RPBE on PBEsol geometries predicts that substitutional Mo on the W site at the 1/2⟨111⟩ edge dislocation in wolfram (space group Im-3m, No. 229) (slip vector 1/2⟨111⟩ on (110), line sense along ⟨112⟩, one defect per 7.7 Å of dislocation length) (remark: the same calculation in r2SCAN missed its lab check) has an Eb to the dislocation, positive if attractive of 0.12 eV.

RPBE on rescaled r2SCAN geometries gives cleavage along the (001) plane of vanadium trialuminide (space group I4/mmm, No. 139) (D022 structure, cut between atomic planes 2.06 Å apart, with Al outermost on one side and V and Al on the other) (remark: not checked against measurements; may be of another magnetic state) a relaxed work of separation W_sep in the 1×1 surface cell (both surfaces combined) of 3.73 J m-2, an unrelaxed cleavage energy (total for both faces) of 3.84 J m-2 and a rigid-block cohesive strength estimated at the separation of maximum traction in r2SCAN of 25.3 GPa.

transition-state theory on optB88-vdW//r2SCAN+rVV10 gives the reaction [C4H9S]* + Ru(tmm)(CO)3 → [C4H9S]Ru(tmm)(CO)2* + CO (Ru(tmm)(CO)3 = tricarbonyl(trimethylenemethane)ruthenium) at a full inhibitor layer of butanethiol (bound by BuSH + OH* → C4H9S* + H2O; 5.6 per nm²) on Cu2O(100) with a bridging OH density of 5.6 nm⁻², as a model of the native oxide on Cu (surface cell area 1.43 nm², p = 10 Pa) (remark: not checked against measurements; from a constrained structure, not a true saddle; the final products' energy is unknown; with estimated vibrations) a log10 of the net turnover frequency in s⁻¹ at 150 °C, neglecting competing reactions of -72.8, a log10 of the net turnover frequency in s⁻¹ at 250 °C, neglecting competing reactions of -59.0 and a log10 of the net turnover frequency in s⁻¹ at 350 °C, neglecting competing reactions of -49.7.

rev-vdW-DF2 gives CH3O adlayer on the Al/Ni-terminated NiAl(110) surface (surface cell area 0.94 nm²) an eΦ at an adsorbate coverage of 5.3 per nm² of 2.89 eV, a Bader net charge per adsorbed species (mean) at 5.3/nm² of -0.90 e, an eΦ at an adsorbate coverage of 6.4 per nm² of 2.70 eV, a Bader net charge per adsorbed species (mean) at 6.4/nm² of -0.90 e, an eΦ at an adsorbate coverage of 7.5 per nm² of 2.84 eV and a Bader net charge per adsorbed species (mean) at 7.5/nm² of -0.88 e.